{"compound": "GaLuO3", "space_group": "P63/mmc", "method": "r2SCAN meta-GGA", "band center of the strongest IR absorption [cm-1]": 338, "IIR of the strongest band [km/mol]": 2151, "total IR intensity [km/mol]": 3568, "maximum polar-mode LO frequency ωLO [cm-1]": 701}
{"compound": "rock-salt magnesium telluride", "experiment": "MgTe (phase not stated): zone-centre LO phonon = 292 cm⁻¹ (300 K, Raman spectroscopy)", "method": "r²SCAN+rVV10 and r²SCAN", "band center of the strongest IR absorption [cm-1]": 152, "IIR of the strongest band [km/mol]": 1006, "total IR intensity [km/mol]": 1006, "maximum polar-mode LO frequency ωLO [cm-1]": 258}
{"compound": "CrAsS", "space_group": "P213", "method": "r²SCAN and HSE06", "band center of the strongest IR absorption [cm-1]": 312, "IIR of the strongest band [km/mol]": 150, "total IR intensity [km/mol]": 275, "maximum polar-mode LO frequency ωLO [cm-1]": 359}
{"compound": "Ba2Ta6O21Se2", "space_group": "C2/m", "method": "r2SCAN meta-GGA", "band center of the strongest IR absorption [cm-1]": 621, "IIR of the strongest band [km/mol]": 8219, "total IR intensity [km/mol]": 48394, "maximum polar-mode LO frequency ωLO [cm-1]": 1013}
{"compound": "IrSiS", "space_group": "P21/c", "method": "r2SCAN meta-GGA", "band center of the strongest IR absorption [cm-1]": 376, "IIR of the strongest band [km/mol]": 384, "total IR intensity [km/mol]": 1324, "maximum polar-mode LO frequency ωLO [cm-1]": 497}
{"compound": "K2PbO3 (potassium metaplumbate)", "space_group": "P63/mcm", "method": "r2SCAN meta-GGA", "band center of the strongest IR absorption [cm-1]": 283, "IIR of the strongest band [km/mol]": 2174, "total IR intensity [km/mol]": 2975, "maximum polar-mode LO frequency ωLO [cm-1]": 473}
{"compound": "La2Mo2O9", "space_group": "P1", "method": "r2SCAN meta-GGA", "band center of the strongest IR absorption [cm-1]": 752, "IIR of the strongest band [km/mol]": 816, "total IR intensity [km/mol]": 13358, "maximum polar-mode LO frequency ωLO [cm-1]": 964}
{"compound": "aragonite-type lead(II) carbonate", "method": "r2SCAN meta-GGA", "band center of the strongest IR absorption [cm-1]": 1413, "IIR of the strongest band [km/mol]": 1510, "total IR intensity [km/mol]": 4010, "maximum polar-mode LO frequency ωLO [cm-1]": 1508}
{"compound": "rhombohedral trilithium diindium tris(phosphate)", "method": "r2SCAN meta-GGA", "band center of the strongest IR absorption [cm-1]": 1029, "IIR of the strongest band [km/mol]": 1953, "total IR intensity [km/mol]": 13281, "maximum polar-mode LO frequency ωLO [cm-1]": 1282}
{"compound": "OsNd2LiO6", "space_group": "P21/c", "method": "r²SCAN and HSE06", "band center of the strongest IR absorption [cm-1]": 308, "IIR of the strongest band [km/mol]": 1123, "total IR intensity [km/mol]": 9004, "maximum polar-mode LO frequency ωLO [cm-1]": 693}
{"compound": "SnSO4 (tin(II) sulfate)", "space_group": "Pnma", "method": "r²SCAN+rVV10 and r²SCAN", "band center of the strongest IR absorption [cm-1]": 1025, "IIR of the strongest band [km/mol]": 1458, "total IR intensity [km/mol]": 4828, "maximum polar-mode LO frequency ωLO [cm-1]": 1245}
{"compound": "BaSiN2", "space_group": "Cmce", "method": "r2SCAN meta-GGA", "band center of the strongest IR absorption [cm-1]": 961, "IIR of the strongest band [km/mol]": 1064, "total IR intensity [km/mol]": 4621, "maximum polar-mode LO frequency ωLO [cm-1]": 1065}
{"compound": "NiCs3F7", "space_group": "P4/mbm", "method": "r²SCAN+U", "band center of the strongest IR absorption [cm-1]": 635, "IIR of the strongest band [km/mol]": 641, "total IR intensity [km/mol]": 1587, "maximum polar-mode LO frequency ωLO [cm-1]": 662}
{"compound": "Tl6Si2O7", "space_group": "P-3", "method": "r2SCAN meta-GGA", "band center of the strongest IR absorption [cm-1]": 895, "IIR of the strongest band [km/mol]": 4808, "total IR intensity [km/mol]": 10435, "maximum polar-mode LO frequency ωLO [cm-1]": 1043}
{"compound": "ScNiF6", "space_group": "R-3", "method": "r²SCAN+U and PBEsol+U", "band center of the strongest IR absorption [cm-1]": 485, "IIR of the strongest band [km/mol]": 1664, "total IR intensity [km/mol]": 4042, "maximum polar-mode LO frequency ωLO [cm-1]": 647}
{"compound": "W3Sc2Ba6O18", "space_group": "R-3m", "method": "r2SCAN meta-GGA", "band center of the strongest IR absorption [cm-1]": 229, "IIR of the strongest band [km/mol]": 13212, "total IR intensity [km/mol]": 34612, "maximum polar-mode LO frequency ωLO [cm-1]": 864}
{"compound": "HgLiPO4", "space_group": "P-421m", "method": "r2SCAN meta-GGA", "band center of the strongest IR absorption [cm-1]": 959, "IIR of the strongest band [km/mol]": 1690, "total IR intensity [km/mol]": 4539, "maximum polar-mode LO frequency ωLO [cm-1]": 1106}
{"compound": "NaCHN4·H2O", "space_group": "Pmma", "method": "r²SCAN+rVV10 and r²SCAN", "band center of the strongest IR absorption [cm-1]": 3382, "IIR of the strongest band [km/mol]": 2334, "total IR intensity [km/mol]": 4421, "maximum polar-mode LO frequency ωLO [cm-1]": 3451}
{"compound": "anatase (titania)", "method": "r2SCAN meta-GGA", "band center of the strongest IR absorption [cm-1]": 238, "IIR of the strongest band [km/mol]": 3264, "total IR intensity [km/mol]": 6887, "maximum polar-mode LO frequency ωLO [cm-1]": 860}
{"compound": "MnNaKO2", "space_group": "Cccm", "method": "r²SCAN+U and HSE06", "band center of the strongest IR absorption [cm-1]": 507, "IIR of the strongest band [km/mol]": 413, "total IR intensity [km/mol]": 1884, "maximum polar-mode LO frequency ωLO [cm-1]": 607}
{"compound": "Sc4C3", "space_group": "I-43d", "method": "r2SCAN meta-GGA", "band center of the strongest IR absorption [cm-1]": 324, "IIR of the strongest band [km/mol]": 6053, "total IR intensity [km/mol]": 17959, "maximum polar-mode LO frequency ωLO [cm-1]": 660}
{"compound": "BaNiS2O8", "space_group": "C2/m", "method": "r²SCAN+U and HSE06", "band center of the strongest IR absorption [cm-1]": 1055, "IIR of the strongest band [km/mol]": 2293, "total IR intensity [km/mol]": 7444, "maximum polar-mode LO frequency ωLO [cm-1]": 1291}
{"compound": "TlBF4 (thallium(I) tetrafluoroborate)", "space_group": "Pnma", "method": "r2SCAN meta-GGA", "band center of the strongest IR absorption [cm-1]": 995, "IIR of the strongest band [km/mol]": 758, "total IR intensity [km/mol]": 2383, "maximum polar-mode LO frequency ωLO [cm-1]": 1152}
{"compound": "YPS4 (yttrium thiophosphate)", "space_group": "I41/acd", "method": "r2SCAN meta-GGA", "band center of the strongest IR absorption [cm-1]": 568, "IIR of the strongest band [km/mol]": 745, "total IR intensity [km/mol]": 2335, "maximum polar-mode LO frequency ωLO [cm-1]": 602}